DFT results

compound  symmetry  system  method  remark  result  lab value
ZrOS  #129  constrained to the UOS lattice  HSEsol  -  computed minimum vertical band gap 1.953 eV  -
Sc2Bi2Sb2Te9  Cm  -  r2SCANh  -  computed minimum vertical band gap 1.239 eV  -
Sn2Zn3Te2O3  P1  -  DD-r2SCANH  -  computed minimum vertical band gap 1.549 eV  -
In$_2$S$_3$  #9  -  DFT-LDA  -  computed minimum vertical band gap 1.464 eV  In2S3 (β, I41/amd): smallest direct gap 2.03 eV (300 K, optical)
TlInF6  R-3  -  r2SCAN meta-GGA  -  computed minimum vertical band gap 3.438 eV  -
BaSbAsO6  P312  -  HSE06 hybrid DFT  -  computed minimum vertical band gap 5.092 eV  -
Ga$_3$AlN$_3$P  #160  -1.5% biaxial strain parallel to (0001), zero out-of-plane strain  evGW@r2SCAN  -  computed minimum vertical band gap 1.123 eV  -
Cs$_2$GaH$_4$F  #123  constrained to the Cs$_2$AlH$_4$F lattice  r2SCAN+D3(BJ)  -  computed minimum vertical band gap 2.146 eV  -
C6H18AlCl3N2  Pnma  -1% uniaxial strain along [100]  r2SCAN+D4  -  computed minimum vertical band gap 6.670 eV  -
B3 BeS  -  (111) biaxial strain, ε = +0.75%  optPBE-vdW  -  computed minimum vertical band gap 5.627 eV  -
Sr$_3$V$_2$O$_8$  #166  -  mTASK  -  computed minimum vertical band gap 5.047 eV  optical gap 3.85 eV (rhombohedral, fundamental absorption boundary, optical absorption)
Bi3SbSe2Te4  Pm  -  HSE06+D3  -  computed minimum vertical band gap 0.589 eV; median optical transition energy 2.767 eV  -
C$_6$H$_3$I$_2$NSe$_3$  #2  -  HSE06+D3(BJ)  -  computed minimum vertical band gap 0.736 eV  -
Mg$_2$PtO$_4$  #65  -  RS-DDH  -  computed minimum vertical band gap 4.412 eV  -
Sc$_2$In$_2$Al$_3$N$_7$  #8  -  DD-RSH-CAM  -  computed minimum vertical band gap 3.870 eV  -
SnGe3Te4  Pmmm  at 0.5 GPa  B3LYP  -  computed minimum vertical band gap 0.468 eV  -
Rb$_2$PdH$_6$  #225  (001) biaxial strain, ε = +1%  QSGW  -  computed minimum vertical band gap 6.559 eV  -
Te2SeSO8  Cm, No. 8  -  GLLB-SC  -  computed minimum vertical band gap 5.015 eV  -
ordered In$_{0.8}$Ga$_{0.2}$P  #82  -  r2SCAN0  -  computed minimum vertical band gap 2.502 eV  In0.8Ga0.2P (alloy, F-43m): band gap 1.54 eV (single crystal, 300 K, direct, absorption)
AgLuTe$_2$  #166  -  r2SCAN0  -  computed minimum vertical band gap 3.524 eV  -
OsO$_2$F$_4$  #169  (0001) biaxial strain, ε = +0.5%  DD-RSH-CAM  -  computed minimum vertical band gap 6.092 eV  -
MgCd$_2$WN$_4$  #121  -  MS-B86bl  -  computed minimum vertical band gap 2.212 eV  -
Ba3Ga3Si2SbO14  P321  -  DFT (PBEsol)  -  computed minimum vertical band gap 3.631 eV  -
Pb3Sn2HgSe6  C2/m  -  HSE06 hybrid DFT  doubtful  computed minimum vertical band gap 0.656 eV  -
C$_{13}$H$_{16}$Ru  #19  -  r2SCAN meta-GGA  -  computed minimum vertical band gap 3.427 eV  -
Zr$_4$N$_2$O$_5$  #108  +2% biaxial strain parallel to (110), zero out-of-plane strain  r2SCAN meta-GGA  -  computed minimum vertical band gap 2.894 eV  -
ordered WS$_{1.5}$Te$_{0.25}$Se$_{0.25}$  #6  -  HSE06+D3(BJ)  -  computed minimum vertical band gap 1.577 eV  -
K2NiF4-type Ba$_2$SnO$_4$  -  +2% strain along [110], no Poisson relaxation  r2SCANh  -  computed minimum vertical band gap 4.505 eV; median optical transition energy 9.904 eV  -
Zn$_7$S$_3$Se$_4$  #44  (001) biaxial strain, ε = +1%  HSE06 hybrid DFT  -  computed minimum vertical band gap 2.583 eV  -
Ba$_3$GeS$_4$  #123  -  DFT-LDA  -  computed minimum vertical band gap 1.356 eV  -
C$_8$H$_7$BrO$_2$  #2  at 2 gigapascals  HSE06+D3(BJ)  -  computed minimum vertical band gap 3.250 eV  -
SbAs3Te6  P21/m  +2.4% biaxial strain in the (001) plane  r2SCAN meta-GGA  -  computed minimum vertical band gap 0.571 eV  -